DFT results

| Formula | Symmetry | Method | Result |
|---|---|---|---|
| Y2Pd4InAl | P-3m1 | DFT-r2SCAN | ρλ product along the least favorable axis 18.4 ×10⁻¹⁶ Ω m² |
| NiIr5 | Pmmn, #59 | DFT-r2SCAN | ρλ product along the least favorable axis 9.36 ×10⁻¹⁶ Ω m² |
| Ta6NbIr | Cmmm, #65 | DFT-r2SCAN | ρλ product along the least favorable axis 10.1 ×10⁻¹⁶ Ω m² |
| Y3ZnGa12 | P4/mmm, #123 | DFT-r2SCAN | ρλ product along the least favorable axis 23.6 ×10⁻¹⁶ Ω m² |
| Ni3Cu4Zn | C2/m, #12 | DFT-r2SCAN | ρλ product along the least favorable axis 10.6 ×10⁻¹⁶ Ω m² |
| SrAg5Te4 | Immm, #71 | r2SCAN+rVV10 | ρλ product along the least favorable axis 66.3 ×10⁻¹⁶ Ω m² |
| Er2Rh3Si | R-3m | DFT-r2SCAN | ρλ product along the least favorable axis 20.7 ×10⁻¹⁶ Ω m² |
| HfRhPdCu | Pmmm, #47 | DFT-r2SCAN | ρλ product along the least favorable axis 42.8 ×10⁻¹⁶ Ω m² |
| WNi6Rh | I4/mmm, #139 | DFT-r2SCAN | ρλ product along the least favorable axis 12.1 ×10⁻¹⁶ Ω m²; current spin polarization 24 % |
| K3AuI | P21/m | r2SCAN+rVV10 | ρλ product along the least favorable axis 300 ×10⁻¹⁶ Ω m² |
| CaY4Pd15 | P4/mmm, #123 | DFT-r2SCAN | ρλ product along the least favorable axis 20.4 ×10⁻¹⁶ Ω m² |
| Ti6ZnSb | P-6m2, #187 | DFT-r2SCAN | ρλ product along the least favorable axis 46.0 ×10⁻¹⁶ Ω m² |
| NiRh2Se4 | C2/m, #12 | DFT-r2SCAN | ρλ product along the least favorable axis 73.0 ×10⁻¹⁶ Ω m² |
| MoNi6Au | P4/mmm, #123 | DFT-r2SCAN | ρλ product along the least favorable axis 50.9 ×10⁻¹⁶ Ω m² |
| V2Mo6Cr | P-3m1 | DFT-r2SCAN | ρλ product along the least favorable axis 8.86 ×10⁻¹⁶ Ω m² |
| Pt3Ga4 | C2/m, #12 | DFT-r2SCAN | ρλ product along the least favorable axis 24.0 ×10⁻¹⁶ Ω m² |
| Ba2RhGa3 | P6_3/mmc, #194 | DFT-r2SCAN | ρλ product along the least favorable axis 19.4 ×10⁻¹⁶ Ω m² |
| YRh2B | Cmcm, #63 | DFT-r2SCAN | ρλ product along the least favorable axis 27.7 ×10⁻¹⁶ Ω m² |
| Ca3PtAu | P2_1/c, #14 | DFT-r2SCAN | ρλ product along the least favorable axis 41.8 ×10⁻¹⁶ Ω m² |
| TiTeSe | P2/m | r2SCAN+rVV10 | ρλ product along the least favorable axis 161 ×10⁻¹⁶ Ω m² |
| AgMnCrS4 | Imma, #74 | DFT-r2SCAN | ρλ product along the least favorable axis 150 ×10⁻¹⁶ Ω m²; current spin polarization 100 % |
| Sr3Cu2Ga9 | Immm | DFT-r2SCAN | ρλ product along the least favorable axis 36.1 ×10⁻¹⁶ Ω m² |
| Mg2Ag6Ga3 | P-1, #2 | DFT-r2SCAN | ρλ product along the least favorable axis 18.1 ×10⁻¹⁶ Ω m² |
| LaMg5 | P6/mmm, #191 | DFT-r2SCAN | ρλ product along the least favorable axis 26.6 ×10⁻¹⁶ Ω m² |